DFT results

Calculations on Cu$_{2}$V$_{2}$TiTa$_{3}$ (space group No. 25) with r²SCAN yield an average nearest-neighbor distance around Ta (CN = 14) of 2.879 Å.